Simulation summary

Crystal  System  Functional  Remark  Result
aqueous GeCl(OH)<sub>2</sub>-OGeH<sub>3</sub> + OH⁻ reaction (Ge–O cleavage, GeO<sub>2</sub> cluster model)  3 further explicit waters, etchant at 1 mol/L, an alternative to the lowest path found, associative path  ωB97M-V/SMD//B3LYP-D4  this method missed its lab check  Δ‡G at 25 °C (greatest increase from the reactants or any preceding local minimum) 65.1 kJ mol⁻¹
Ge(GeH<sub>3</sub>)(SiH<sub>3</sub>)(OH)-GeH<sub>3</sub>/H2O etch reaction (SiGe cluster model, Ge-Ge bond breaking, aqueous)  3 further explicit waters, in pure water, direct path with no adduct  r2SCAN-D4/SMD//B3LYP-D4  this method missed its lab check; ωB97M-V's barriers for Ge and SiGe are far above those from measured etch rates  Δ‡G at 25 °C (greatest increase from the reactants or any preceding local minimum) 140.4 kJ mol⁻¹; log10 of the Eyring rate constant per bond (s⁻¹) in pure water at 25 °C -11.8
aqueous Ge-Ge bond oxidation with H<sub>2</sub>O<sub>2</sub> as the oxidant in the Ge(GeH<sub>3</sub>)(SiH<sub>3</sub>)(OH)-GeH<sub>3</sub> cluster used to model SiGe  3 further explicit waters, etchant at 1 mol/L, an alternative to the lowest path found, one-step oxidation  ωB97M-V/C-PCM//B3LYP-D4  this method missed its lab check; probably too high, as this functional overestimates saddles with a long O-O bond; ωB97M-V's barriers for Ge and SiGe are far above those from measured etch rates  Δ‡G at 25 °C (greatest increase from the reactants or any preceding local minimum) 158.3 kJ mol⁻¹
Ge-O bond breaking by HF(aq) in GeO<sub>2</sub> modeled as a GeCl<sub>2</sub>(OH)-OGeH<sub>3</sub> cluster  3 further explicit waters, etchant at 1 mol/L, associative path  PBE0-D3(BJ)/SMD//B3LYP-D4  this method missed its lab check; the vibrations don't confirm a saddle  Δ‡G at 25 °C (greatest increase from the reactants or any preceding local minimum) 41.6 kJ mol⁻¹; log10(k<sub>Eyring</sub>/s⁻¹) per bond at 25 °C with 1 mol/L etchant 5.5
the aqueous cleavage of the Si-Si bond of SiH2(SiH3)-SiH3 (a cluster model of silicon) by HF with HCl  3 further explicit waters, etchant at 1 mol/L, its parts already together, direct path with no adduct  LC-ωPBE-D3(BJ)/SMD//B3LYP-D4  this method missed its lab check  Δ‡G at 25 °C (greatest increase from the reactants or any preceding local minimum) 145.0 kJ mol⁻¹; log10 of the pseudo-first-order Eyring rate constant per bond in s⁻¹ at 25 °C and 1 mol/L preassociated etchant -12.6
F⁻-induced B–N bond scission in the SiBN model cluster B(OH)<sub>2</sub>-NHSiH<sub>3</sub> in water  3 further explicit waters, etchant at 1 mol/L, an alternative to the lowest path found, associative path  DLPNO-CCSD(T)/CBS//B3LYP-D4 plus ωB97M-V/SMD solvation  this method missed its lab check  Δ‡G at 25 °C (greatest increase from the reactants or any preceding local minimum) 86.5 kJ mol⁻¹
Si–O bond cleavage in Si(OH)F<sub>2</sub>-OH by HF with H<sub>3</sub>O⁺ in aqueous solution  3 further explicit waters, etchant at 1 mol/L, its parts already together, associative path  ωB97M-V/C-PCM//B3LYP-D4  this method missed its lab check  Δ‡G at 25 °C (greatest increase from the reactants or any preceding local minimum) 54.9 kJ mol⁻¹; log10 of the pseudo-first-order Eyring rate constant per bond in s⁻¹ at 25 °C and 1 mol/L preassociated etchant 3.2
aqueous cleavage of the Si-C bond of Si(OH)3-CH2NH2 (a cluster model of a low-k film, as made or after a plasma) by HF2⁻  3 further explicit waters, etchant at 1 mol/L, associative path  r2SCAN-D4/SMD//B3LYP-D4  this method missed its lab check; B3LYP-D4 and ωB97M-V disagree, so the saddle may be misplaced  Δ‡G at 25 °C (greatest increase from the reactants or any preceding local minimum) 109.5 kJ mol⁻¹; log10(k<sub>Eyring</sub>/s⁻¹) per bond at 25 °C with 1 mol/L etchant -6.4
Si-N cleavage reaction in silicon nitride wet etching by aqueous OH⁻ (model cluster Si(NHSiH<sub>3</sub>)<sub>2</sub>(NH<sub>2</sub>)-NH<sub>2</sub>)  3 further explicit waters, etchant at 1 mol/L, associative path  ωB97M-V/SMD//B3LYP-D4  this method missed its lab check; ωB97M-V's Si-N barriers are far below those from measured etch rates  Δ‡G at 25 °C (greatest increase from the reactants or any preceding local minimum) 59.1 kJ mol⁻¹; log10(k<sub>Eyring</sub>/s⁻¹) per bond at 25 °C with 1 mol/L etchant 2.4; log_10 of the per-bond second-order Eyring rate constant (M⁻¹ s⁻¹) at 25 °C in the dilute limit 2.4
the aqueous cleavage of the Si-N bond of Si(OSiH3)3-NHSiH3 (a cluster model of silicon oxynitride) by HF  3 further explicit waters, etchant at 1 mol/L, associative path  ωB97M-V/SMD//B3LYP-D4  this method missed its lab check; ωB97M-V's Si-N barriers are far below those from measured etch rates  Δ‡G at 25 °C (greatest increase from the reactants or any preceding local minimum) 57.9 kJ mol⁻¹; log10(k<sub>Eyring</sub>/s⁻¹) per bond at 25 °C with 1 mol/L etchant 2.7; log_10 of the per-bond second-order Eyring rate constant (M⁻¹ s⁻¹) at 25 °C in the dilute limit 2.7
wet chemical oxidation of the Ge-Si bond in SiGe (cluster model Ge(SiH<sub>3</sub>)(OH)<sub>2</sub>-SiH<sub>3</sub>) by HO<sub>2</sub>⁻ in water  1 further explicit water, etchant at 1 mol/L, multistep oxidation  PBE0-D3(BJ)/SMD//B3LYP-D4  this method missed its lab check; with so few waters the separated reactants lie too high, so the etchant seems too reactive; ωB97M-V's barriers for Ge and SiGe are far above those from measured etch rates  Δ‡G at 25 °C (greatest increase from the reactants or any preceding local minimum) 31.2 kJ mol⁻¹; log10(k<sub>Eyring</sub>/s⁻¹) per bond at 25 °C with 1 mol/L etchant 7.3
the aqueous cleavage of the Si-O bond of Si(OSiH3)F2-OSiH3 (a cluster model of SiO2) by HF2⁻ with NH4⁺  3 further explicit waters, etchant at 1 mol/L, its parts already together, associative path  ωB97M-V/C-PCM//B3LYP-D4  this method missed its lab check  Δ‡G at 25 °C (greatest increase from the reactants or any preceding local minimum) 41.4 kJ mol⁻¹; log10 of the pseudo-first-order Eyring rate constant per bond in s⁻¹ at 25 °C and 1 mol/L preassociated etchant 5.5
aqueous Ge(SiH<sub>3</sub>)<sub>2</sub>(OH)-SiH<sub>3</sub> + OH⁻ reaction (Ge–Si cleavage, SiGe cluster model)  3 further explicit waters, etchant at 1 mol/L, direct path with no adduct  PBE0-D3(BJ)/SMD//B3LYP-D4  this method missed its lab check; ωB97M-V's barriers for Ge and SiGe are far above those from measured etch rates  Δ‡G at 25 °C (greatest increase from the reactants or any preceding local minimum) 92.4 kJ mol⁻¹; log10(k<sub>Eyring</sub>/s⁻¹) per bond at 25 °C with 1 mol/L etchant -3.4
Si-Si bond cleavage in Si(SiH<sub>3</sub>)<sub>2</sub>(OH)-SiH<sub>3</sub> (a cluster model of silicon) by HF in aqueous solution  2 further explicit waters, etchant at 1 mol/L, associative path  LC-ωPBE-D3(BJ)/SMD//B3LYP-D4  this method missed its lab check  Δ‡G at 25 °C (greatest increase from the reactants or any preceding local minimum) 124.7 kJ mol⁻¹; log10(k<sub>Eyring</sub>/s⁻¹) per bond at 25 °C with 1 mol/L etchant -9.1
the aqueous cleavage of the Ga-Sb bond of GaCl2(H2O)-SbH2 (a cluster model of GaSb) by acid hydrolysis with H3O⁺  3 further explicit waters, etchant at 1 mol/L, hydrolysis  ωB97M-V/C-PCM//B3LYP-D4  this method missed its lab check; the metal has fewer neighbors than in many solids, so may react far more easily than its film; the metal may hold too few waters; ωB97M-V's barriers on metals are below measured ones  Δ‡G at 25 °C (greatest increase from the reactants or any preceding local minimum) 102.7 kJ mol⁻¹; log10(k<sub>Eyring</sub>/s⁻¹) per bond at 25 °C with 1 mol/L etchant -5.2
reaction SiF<sub>3</sub>-OSi(OH)<sub>3</sub> + HO<sub>2</sub>⁻ (aq, Si-O cleavage, anion O-O bond kept, SiO<sub>2</sub> cluster model)  3 further explicit waters, etchant at 1 mol/L, associative path  LC-ωPBE-D3(BJ)/SMD//B3LYP-D4  this method missed its lab check  Gibbs energy of activation at 25 °C taken as the largest increase from the reactants or any preceding minimum on or off the reaction path 55.4 kJ mol⁻¹; log10(k<sub>Eyring</sub>/s⁻¹) per bond at 25 °C with 1 mol/L etchant 3.1